Calculated properties

With HSE06, we obtain for Re2O7 (space group P21/c) a computed smallest direct gap of 4.30 eV.
With r2SCAN with independent particles and HSE06's gap, at long wavelengths, we obtain for Ba4SrH4(CN2)3 (space group P4/mbm, tetragonal) (gap: HSE06, wavelength: 589, thickness: 500) an index of refraction n(λ → ∞) at the independent-particle level of 1.90 and a long-wavelength birefringence in the independent-particle approximation of 0.152.
Calculations on V7S8 (space group C2/m, monoclinic) with r2SCAN yield a computed bandgap of 0.00 eV.
Calculations on the tetragonal Mo5Si3 (101) surface (space group I4/mcm, tetragonal) with r2SCAN yield a work function of 4.43 eV.
Calculations on Ga2SiO4 (space group Pna21) with r2SCAN yield a ρ_calc of 3.72 g cm⁻³, a decomposition energy (negative if stable) of 141 meV atom⁻¹ and a cohesive energy of the solid of 5.27 eV atom⁻¹.
With r2SCAN+rVV10, we obtain for SnTe (space group R-3, rhombohedral) a magnetic moment per atom of 0.00 μB/atom.
With r2SCAN, we obtain for Ga3Cu2Co12Fe15 (space group P4/mmm, tetragonal) a maximum on-site magnetic moment of 3.07 μ_B, a μ_0M_s of 1.95 T, a magnitude of the spin polarisation P at the Fermi energy of 4 % and a magnetic energy difference ΔE = E_other − EFM (lowest-energy other order) of 9 meV per magnetic atom.
Calculations on Cd2CuRhSb2 (space group I-42d, tetragonal) with r2SCAN+rVV10 yield a ρ_calc of 8.53 g cm⁻³, a cohesive energy of the solid of 3.19 eV atom⁻¹ and a density of states at the Fermi level of 0.365 per eV per atom.
With r2SCAN, we obtain for HfBaGe3O9 (space group P321, trigonal) a ρ_calc of 5.44 g cm⁻³, a decomposition energy (negative if stable) of 250 meV atom⁻¹ and a cohesive energy of the solid of 5.49 eV atom⁻¹.
Calculations on SrCu2B2O6 (space group I-42m, tetragonal) with r2SCAN yield a formation energy per atom of -2.10 eV atom⁻¹.
Calculations on InAs2O6 (space group Cc) with HSE06 yield a formation energy per atom of -1.31 eV atom⁻¹.
With r2SCAN, we obtain for TiNi2Ge (space group Fm-3m, cubic) a formation energy per atom of -0.50 eV atom⁻¹.
With r2SCAN, we obtain for GaAgLu2 (space group Fm-3m, cubic) a shear elastic modulus of 42 GPa and a Young's modulus of 108 GPa.
Calculations on KBiSe2 (space group Fd-3m) with DD-r2SCANH with spin-orbit coupling yield a difference between the lowest direct and fundamental band gaps (E_dir − Eg) in DD-r2SCANH of 0.25 eV.
With r2SCAN+rVV10, we obtain for the Sn2AgNa3S6 (10-1) surface (space group C2/m, monoclinic) an E_surf of 0.46 J/m2.
With r2SCAN+rVV10, against HSE06's band edges, we obtain for hydrogen at an interstitial site (H_i) in Al3GaSb2As2 (space group P-4m2, tetragonal) a depth ΔE of the deepest defect level from the closer of Ec and Ev of 0.25 eV, a position of the defect's donor level below E_CBM of 0.95 eV, an acceptor energy level EA measured from the top of the valence band of 0.25 eV and a ΔE_form(H_i, q = +1) at the VBM of 1.59 eV.